DFT results

The reaction O-H* + Ge2H6 → O-GeH2(GeH3)* + H2 on amorphous SiO2 surface bearing 4.1 OH groups per nm² (cell footprint 1.45 nm², gas pressure set to 10 Pa) was studied in transition-state theory on optB88-vdW//r²SCAN+rVV10 (remark: not checked against measurements; one patch of a glass that a learned potential made; the slab has a lower form), where its log10 of the rate coefficient for desorption of the gaseous product in s⁻¹ at 250 °C equals 12.5. An O atom (bonded to 2 In, 1 Ga and 1 Zn; 2.87 Å from the defect) at an O vacancy holding one H (charge +1; as H on metal; the missing O was bonded to 3 In and 1 Ga; nearest metals In at 2.2 Å, Ga at 2.3 Å, In at 2.3 Å, In at 2.7 Å and Ga at 3.6 Å) in amorphous InGaZnO4 was studied in LAK on r²SCAN geometries (remark: such values missed their lab check; a learned potential made the glass), where its nuclear quadrupole coupling constant C_Q of ¹⁷O equals 3.94 MHz. Within r²SCAN+rVV10, the band of the O-H stretch of hydrogen-bonded OH bonded to Si (9 modes per cell) on β-Si3N4(0001) covered with OH (6.0 nm⁻²) and NH (6.0 nm⁻²) (lateral cell size 1.5 nm²) (remark: such values missed their lab check in r2SCAN+rVV10) is found to have an intensity-weighted mean harmonic frequency of 3610 cm-1 and a harmonic vibrational frequency upon H-to-D isotopic substitution of 2626 cm-1. the dissociative attachment process e + SiClBr2I → I⁻ + SiClBr2 in the gas phase was studied in r²SCAN-D4//ωB97X-D3(BJ) (remark: not checked against measurements), where its thermochemical reaction threshold ΔE(0 K) equals -0.14 eV.